First-principles data

Q: What does DFT-r2SCAN give for tetragonal (P42/nmc) HfO2 with Mg on 3.12% of the cation sites and compensating vacancies on 1.56% of the O sites (clamped to the polar phase's (111) plane at -2% biaxial strain, in its own lowest orientation, one quasi-random Hf31MgO63 cell) (remark: the same calculation in r2SCAN+rVV10 missed its lab check; the tetragonal cell is distorted, and is tetragonal only on average; linear only in small fields)?
A: The mean static relative permittivity at constant strain is 38.3, the static ε^S33 in the film frame, fourfold axis at ~55° to the film normal is 34.9, the lowest principal static dielectric constant at constant strain is 18.2, the intermediate principal static dielectric constant (strain-clamped) is 41.9 and the ε_max^S (static, largest principal value) is 54.7.

Q: What does PBEsol ΔSCF on r2SCAN+rVV10 geometries give for an As atom (bonded to 4 Mo of the surface) of reacted AsH3 (split into As (on Mo) and 3 × H (on Mo)) on bare (110)-oriented molybdenum surface (coverage 0.89 per nm²) (remark: not checked against measurements; other products may be lower)?
A: The ΔEB(As 3d5/2) relative to As bound to 3 H in AsH3(g), with the adsorbate-free work function φ added to the Fermi-referenced EB is -3.87 eV.

Q: What does B3LYP-D4/C-PCM give for the intermediate in the aqueous cleavage of the Si-O bond of Si(OH)3-OSO2OH (a cluster model of SiO2 in sulfuric acid) by water (helped by H3PO4) (3 further explicit waters, etchant at 1 mol/L, associative path; at this point: adduct)?
A: The Si(central)–O(leaving) bond length is 1.816 Å.

Task: estimate the CCSD(T)//ωB97X-D3(BJ) result for the gas-phase dissociative electron attachment e⁻ + SiH2(nBu) → SiH(nBu) + H⁻ (remark: not checked against measurements).
Answer: 0 K thermochemical threshold energy 2.13 eV

Q: What does rev-vdW-DF2 give for TiBr4 adsorbed on the clean Ru(0001) surface (coverage 0.99 per nm², intact) (remark: partly dissociated, with a bond stretched by over 18%)?
A: The shortest bond from adsorbate Ti to surface Ru is 2.39 Å.

Task: estimate the HSE06 ΔSCF on r2SCAN geometries result for a Ga atom (neighbours O at 1.85, 1.85 and 1.86 Å; H at 1.61 Å; nearest metal Zn at 2.81 Å; 1.61 Å from the defect) at an O vacancy holding one H (charge +1; as H on metal; the missing O was bonded to 2 Ga and 2 Zn; nearest metals Zn at 1.7 Å, Ga at 1.7 Å, Ga at 2.3 Å, Zn at 2.6 Å and Zn at 3.6 Å) in amorphous InGaZnO4 (remark: not checked against measurements; a learned potential made the glass; without the cell's charged background, about 0.2 eV higher per unit of positive charge).
Answer: Ga 2p XPS binding energy shift vs. the mean over Ga atoms in the defect-free film 0.08 eV

Q: What does r2SCAN+rVV10 give for vacancy-compensated Gd-doped Pca2₁ Hf0.5Zr0.5O2, Gd on 6.25% of cation sites and vacancies on 1.56% of O sites ((001) film at -2% biaxial strain, one quasi-random Hf15Zr15Gd2O63 cell, uniform polarization reversal with the polar and spacer layers swapping roles) (remark: this method missed its lab check; real films switch at far lower fields)?
A: The Ec,int from the path's maximum slope, forward direction is 11.2 MV/cm and the intrinsic coercive field for backward switching, from the steepest slope of the energy path is 7.4 MV/cm.

Task: estimate the HSE06-D3(BJ)//r2SCAN+rVV10 result for the etch step F2(g) → F (on a further H) + F (on a further N), with the surface's N-H parted, which frees HF (the first reaction of F2 near the Si-N back bond of (*N)SiF3; once the site has reacted with 2 HF) on Si3N4 (amorphous, surface F: 4.3 nm⁻², surface NH: 4.3 nm⁻²) (at a site with one Si that starts bonded to F at 1.57, F at 1.58, F at 1.58 and N at 1.67 Å, 1.16 nm² cell) (remark: one patch of a glass that a learned potential made; one site of one small amorphous model; the surface is metastable, as it has a lower form).
Answer: theoretical electronic gap of the starting thin slab model, counting surface states 5.08 eV, pre-reaction highest occupied energy level of the slab with respect to vacuum -6.86 eV and E_LUMO − E_vac of the slab before reaction -1.79 eV